Computed values

compound & space group & case & functional & remark & result \\
\hline
suspended 4-cation-layer-thick TiO2 membrane cut parallel to the (101) plane of anatase (I41/amd) & - & 2×1 slab model with a 39 Å² cross section, 2 NH3 added to each of its two faces & r2SCAN+rVV10 & not checked against measurements & surface formation energy (mean of both faces, relative to the crystal and free NH3 at 0 K) -0.04 J/m² \\
a free-standing (001) film of 6 cation layers cut from θ (C2/m) Al2O3 & - & indexed on a 11.8 × 2.9 × 5.6 Å cell, 2×1 cell, with 1 × (O added as a peroxide) on each face per 34 Å² cell & one-shot HSE06 on r2SCAN+rVV10 orbitals and geometries & not checked against measurements & surface formation energy (mean of both faces, relative to the crystal and free O2 at 0 K) 1.77 J/m²; energy relative to bulk corundum (α phase, R-3c) and isolated O2 at 0 K 359.3 meV per cation; energy of the crystal that it was cut from relative to the bulk α (corundum, R-3c) phase 45.1 meV per cation; energy change on O2 uptake by the bare film to form peroxide, per oxygen atom added (negative if favored) -1.246 eV; ionization energy shift with respect to the bare film (referenced to the bulk band edge, average of both faces) -0.56 eV \\
vacuum-separated HfO2 (001) slab containing 4 cation layers and constructed from the monoclinic structure (space group P21/c) & - & per face and per 26 Å² cell: 2 O exchanged, each for 2 F & PBEsol on r2SCAN+rVV10 geometries & not checked against measurements & surface formation energy (mean of both faces, relative to the crystal and free HF and H2O at 0 K) -0.90 J/m²; energy measured from bulk monoclinic (P21/c) and reservoirs of free HF and H2O at 0 K -368.8 meV per cation; E(products) − E(reactants) per O replaced by 2 F when the clean slab reacts with HF and liberates H2O -2.116 eV; absolute value of the vacuum-level discontinuity across the film 0.00 eV \\
a free-standing (010) film of 6 cation layers cut from monoclinic (P21/c) ZrO2 & - & bare & PBEsol on r2SCAN+rVV10 geometries & not checked against measurements & surface formation energy (mean of both faces) 1.33 J/m²; relative energy with the bulk monoclinic (P21/c) phase set to zero 371.0 meV per cation; absolute value of the vacuum-level discontinuity across the film 0.00 eV \\
vacuum-separated Hf0.5Zr0.5O2 (-111) slab containing 5 cation layers and constructed from the monoclinic structure (space group P21/c) & - & alternating Hf and Zr planes, 2 H2O adsorbed per 44 Å² cell on each surface & LDA on r2SCAN+rVV10 geometries & the same calculation in r2SCAN+rVV10 missed its lab check & surface formation energy (mean of both faces, relative to the crystal and free H2O at 0 K) 0.12 J/m²; mean H2O uptake energy per molecule, relative to the adsorbate-free film (negative if downhill) -1.683 eV \\
Mo3Al & No. 223 & (111) slab, outer planes as cut: Al/Mo3/Al/Mo3 at depths of 0.0/0.7/1.4/2.1 Å & RPBE//rev-vdW-DF2 & not checked against measurements & surface formation energy (at mid-range chemical potentials) 2.76 J/m² \\
PtSi & No. 62 & (100) slab, outer planes as cut: Pt/Pt/Si/Si at depths of 0.0/0.1/1.0/1.9 Å, axes: 5.7 × 3.6 × 6.0 Å & optB88-vdW//rev-vdW-DF2 & not checked against measurements & surface formation energy (at mid-range chemical potentials) 1.74 J/m² \\
NiSi & No. 62 & (201) slab, outer planes as cut: Ni/Si/Ni/Ni at depths of 0.0/0.2/0.3/1.1 Å, axes: 5.2 × 3.4 × 5.6 Å & rev-vdW-DF2 & not checked against measurements & surface formation energy (at mid-range chemical potentials) 2.57 J/m²; surface formation energy (Si-poor limit) 2.51 J/m²; surface formation energy (Si-rich limit) 2.64 J/m² \\
RuAl & No. 221 & (111) slab, outer planes as cut: Al/Ru/Al/Ru at depths of 0.0/0.9/1.7/2.6 Å & optB88-vdW//rev-vdW-DF2 & not checked against measurements & surface formation energy (at mid-range chemical potentials) 2.36 J/m² \\
free-standing rock-salt (Fm-3m) MgO(100) slab with 7 cation layers & - & bare 3×3 slab & PBEsol on r2SCAN+rVV10 geometries & not checked against measurements & surface formation energy (mean of both faces) 1.00 J/m²; energy relative to the bulk rock salt (Fm-3m) phase 155.9 meV per cation; absolute value of the vacuum-level discontinuity across the film 0.00 eV \\
ScSi & Cmcm & (130) surface, outer planes as cut: Sc/Sc/Si/Si at depths of 0.0/0.4/0.8/2.1 Å, axes: 4.0 × 9.9 × 3.7 Å & rev-vdW-DF2 & not checked against measurements & surface formation energy (at mid-range chemical potentials) 2.10 J/m²; surface formation energy (Si-poor limit) 1.79 J/m²; surface formation energy (Si-rich limit) 2.41 J/m² \\
MoSi2 & - & (1 1 -1) surface plane, C11b structure, unreconstructed, vicinal to (110), third lowest-energy edge termination in PBEsol at midway chemical potentials, whose least coordinated atom is Mo with 5 neighbours, with 1 fewer Si atom per period than the crystal and its terraces would have & GGA-PBEsol & not checked against measurements & surface formation energy (chemical potentials midway between the pure elements' limits) 3.01 J/m² \\